Pt8In2P (Cmmm, orthorhombic), Ag atom occupying an In lattice site, 1 in 6 by HSE06 => density of states within about 0.4 eV of the Fermi energy 0.442 states/eV per atom
Zr5S2 (P-1, triclinic), neutral H in an interstitial position, 28-atom cell by HSE12s => density of states within about 0.4 eV of the Fermi energy 0.519 states/eV per atom
V5Al (C2/m, monoclinic), Nb atom occupying a vanadium lattice site (site 1 of 3), 1 in 20 by r2SCAN+rVV10 => density of states within about 0.4 eV of the Fermi energy 0.994 states/eV per atom
Pt4InP (P4/mmm, tetragonal), neutral vacant In site, 24-atom cell by MS0 => density of states within about 0.4 eV of the Fermi energy 0.377 states/eV per atom
Sc2CuGa2 (C2/m, monoclinic), neutral antisite Cu on the Sc sublattice (10-fold site), 30-atom cell by LDA => density of states within about 0.4 eV of the Fermi energy 0.644 states/eV per atom
BaCaLa (P4/nmm) by r2SCAN+SOC => density of states within about 0.4 eV of the Fermi energy 1.435 states/eV per atom
Sr6Zn5Al (Cmmm, orthorhombic) by PBEsol => density of states within about 0.4 eV of the Fermi energy 0.664 states/eV per atom
MgScPdNi (F-43m, cubic) by LDA => density of states within about 0.4 eV of the Fermi energy 0.621 states/eV per atom
SrRh6As4 (P-6m2, hexagonal), neutral vacant Rh site (11-fold site), 33-atom cell by HSE12s => density of states within about 0.4 eV of the Fermi energy 0.354 states/eV per atom
ScBiRu2O6 (R3, rhombohedral), neutral native O interstitial, 30-atom cell by rVV10 (remark: doubtful: the average over energy may be far from the value at the Fermi level itself, and can even change the other way) => density of states within about 0.4 eV of the Fermi energy 0.634 states/eV per atom
Mg3Y3Ir2Zn (P31m, trigonal) by MS-PBEl => density of states within about 0.4 eV of the Fermi energy 0.638 states/eV per atom
Mg2RhAl4Ge2 (C2/m, monoclinic) by r2SCAN => density of states within about 0.4 eV of the Fermi energy 0.191 states/eV per atom
MoPt2 (C2/m) by PBEsol => density of states within about 0.4 eV of the Fermi energy 0.590 states/eV per atom
Zr3Co4Ge4 (Immm, orthorhombic) by HISS => density of states within about 0.4 eV of the Fermi energy 0.324 states/eV per atom
Ta5CN4 (P-6m2), neutral C vacancy, 40-atom cell by TPSS => density of states within about 0.4 eV of the Fermi energy 0.249 states/eV per atom
Zr4Sn2CN (P-3m1, trigonal), neutral vacant Zr site (next to 3 N), 32-atom cell by r2SCAN => density of states within about 0.4 eV of the Fermi energy 0.391 states/eV per atom
La2CoAl8 (Cmmm, orthorhombic), Ga atom occupying an Al lattice site (site 3 of 3), 1 in 24 by PBEsol => density of states within about 0.4 eV of the Fermi energy 0.364 states/eV per atom
ordered Sr0.5Ca0.5Bi3 (P4/mmm, tetragonal) by r2SCAN (remark: doubtful) => density of states within about 0.4 eV of the Fermi energy 0.529 states/eV per atom
Ba2Zn4InGe3 (P-4m2, tetragonal) by HSE06 => density of states within about 0.4 eV of the Fermi energy 0.232 states/eV per atom
TiNi4Cu (F-43m, cubic), Mo atom occupying a Ti lattice site, 1 in 4 by PBEsol => density of states within about 0.4 eV of the Fermi energy 0.778 states/eV per atom
TaNb2MoS8 (P1) by MS-PBEl => density of states within about 0.4 eV of the Fermi energy 0.569 states/eV per atom
A15 Mo3Al (Pm-3n, cubic), Zn atom occupying an Al lattice site, 1 in 8 by r2SCAN => density of states within about 0.4 eV of the Fermi energy 0.410 states/eV per atom
Hf2VRh5 (Pbam, orthorhombic), Zr atom occupying a Hf lattice site, 1 in 8 by HSE06 => density of states within about 0.4 eV of the Fermi energy 0.439 states/eV per atom
Sc6GeAs2Te3 (P-1, triclinic) by SOGGA => density of states within about 0.4 eV of the Fermi energy 0.387 states/eV per atom